First-principles data

## low-density amorphous InGaZnO₄ (5.24 g/cm³), O atom (bonded to 2 Ga and 1 Zn; 2.74 Å from the defect) at interstitial H (charge -1; as H on metal; nearest metals Zn at 1.7 Å, Zn at 1.8 Å, Zn at 2.9 Å, In at 3.0 Å and Ga at 3.6 Å)
r2SCAN results
remark: not checked against measurements; a learned potential made the glass; usually not the lowest form at this charge; includes a lasting rearrangement of the glass; without the cell's charged background, about 0.2 eV higher per unit of positive charge; with the core hole its sign may differ
initial-state O 1s binding-energy shift (relative to its element's mean in the defect-free film): -0.14 eV
initial-state O 1s binding-energy shift (relative to the same atom without the defect): -0.40 eV

## bare RuAl(110), F atom (bonded to Al and Ru of the surface; one of 2 alike) of reacted F2 (split into 2 × F (on Al and Ru)), coverage 1.00 per nm²
r2SCAN+rVV10 results
remark: other products may be lower
bond length F-Al (to the surface): 1.76 Å
bond length F-Ru (to the surface): 2.31 Å
height above the adsorbate-free surface's top heavy atom: 1.5 Å